- pristine Co(0001) compared to a-SiO2 with a surface OH density of 4.1 per nm², initial uptake of tricarbonyl(trimethylenemethane)ruthenium with no inhibitor, P_prec = 10 Pa: transition-state theory on r2SCAN+rVV10 (no better than guessing on published processes) (remark: this method missed its lab check on sticking probabilities; first steps on ideal surfaces, not a film's selectivity; one patch of a glass that a learned potential made; the limits are for a further step that takes 1 s or no time; the reference surface relaxed to a lower form; the slab has a lower form; this approach missed its lab check on selectivity; uptake on Co(0001) may be too high) lower bound on log10 of the ratio of uptake rates, Co(0001) to SiO2, at 250 °C 7.3, lower bound on log10 of the ratio of uptake rates, Co(0001) to SiO2, at 350 °C 7.0, upper bound for the uptake rate on Co(0001) relative to that on SiO2, as log10, at 250 °C 8.8, upper bound for the uptake rate on Co(0001) relative to that on SiO2, as log10, at 350 °C 10.3